When Cd-doped 4H-SiC (P6₃mc, 3.0×10²¹ cm⁻³, 6.25% of C sites substituted) (periodic array of neutral dopants, site beside 4 Si (hexagonal), at the undoped r2SCAN lattice, site symmetry 3m, no spin-orbit coupling) is calculated with LAK on r2SCAN geometries (remark: not checked against measurements; the structure may be peculiar to so small a cell; another form is close in energy, and other methods may prefer it), the Cd p level centre in the conduction band, measured from the valence-band maximum is 3.42 eV, the bottom of the Cd p level in the conduction band (above the valence band edge) is 2.73 eV, the top of the Cd p level in the conduction band above the valence band edge is 4.01 eV, the filling of the Cd p level in the conduction band is 0.0 % and the share on Cd of the Cd p level in the conduction band is 31 %.